Calculated properties

SCAN run on monoclinic Ga4Se3S (space group Cm, No. 8), [010]–[100] shear strain: +2.25% finished: hole eff. mass (directional harmonic avg.) = 0.347 m_e
HSE06 run on rhombohedral NiGeO3 (space group R-3, No. 148), in the unit cell of NiTiO3 finished: largest single-site spin moment (m_max) = 1.747 μB
HSE06 run on trigonal MoTa2Se3Te3 (space group P3m1, No. 156) finished: calculated band gap E_g = 0.00 eV
PBEsol run on orthorhombic TiCoGe (space group Pnma, No. 62) finished: average volume per atom = 13.4 A^3/atom
rev-vdW-DF2 run on monoclinic CaSnI4 (space group C2/m, No. 12) finished: ΔH_f = -1.40 eV per atom
LDA run on trigonal NiCu10Al3 (space group P3m1, No. 156), pressure: 12 GPa (remark: doubtful) finished: D(E) averaged from about 0.4 eV below to about 0.4 eV above E_F = 0.386 states/eV per atom
PBEsol+DMFT run on Ru2CoPt4Ti (space group P4/mmm) (remark: not the ground state) finished: largest paramagnetic-state d-shell local moment at long times = 1.364 μB, instantaneous d-shell moment (maximum over sites) = 1.835 μB, m*/m_band = 2.045
LAK run on YScGaN3 (space group Imm2), at 5 GPa finished: average volume per atom = 11.9 A^3/atom